We ran r2SCAN+rVV10 on one CO2 molecule in regular-density glassy SiO2 (structure created by bond switching) (at one cell's bottleneck, in a ring of 8 Si and 8 O atoms, centred 2.42 Å from the nearest atom of the undisturbed glass, closest contact O to O 2.63 Å, at the transition state) (remark: the glass is a bond-switching model) and found that its Bader charge q_mol of the molecule is -0.02 e, its greatest distance between bonded atoms of the molecule is 1.168 Å, its maximum displacement d_max of any glass atom is 0.28 Å and its ΔE_strain of the amorphous host is 0.14 eV.